First-principles data

1. otherwise clean Si(001)-2×1, strained by −1.5% in its plane, reaction SiH3* → SiH2* + H* (decomposition of an adsorbed fragment; the group's H moves to a surface Si atom that is three or more bonds from its site, and its Si atom bonds to a surface Si atom that is two bonds from its site) at the two atoms of one dimer (Si-SiH3 and Si-H), 2.29 nm² cell: transition-state theory on HSE06-D3(BJ)//r2SCAN+rVV10 (remark: r2SCAN+rVV10 missed its lab check on barriers; a bare dimer is flat rather than buckled in some state; a spin crossing wasn't calculated; its electronic state is in doubt) lg(k/s⁻¹) at 400 °C 4.8, lg(k/s⁻¹) at 600 °C 6.6, lg(k/s⁻¹) at 800 °C 7.7, lg(k/s⁻¹) at 1000 °C 8.5
2. hydroxylated cubic bixbyite Y$_{2}$O$_{3}$(111) with 3.1 bridging OH groups per nm², reaction O-H* + WF6 → O-WF5* + HF (first ligand exchange), 1.94 nm² simulation cell: transition-state theory on ωB97M-V//r2SCAN+rVV10 (remark: r2SCAN+rVV10 missed its lab check on barriers; a higher saddle may lie on the way; a more strongly bound state lies off this path; other bonds change too) log10 of the rate coefficient in s⁻¹ for crossing the barrier out of the adsorbed state at 100 °C -10.2, log10 of the rate coefficient in s⁻¹ for crossing the barrier out of the adsorbed state at 200 °C -5.4, log10 of the rate coefficient in s⁻¹ for crossing the barrier out of the adsorbed state at 300 °C -2.2, log10 of the rate coefficient in s⁻¹ for crossing the barrier out of the adsorbed state at 400 °C -0.1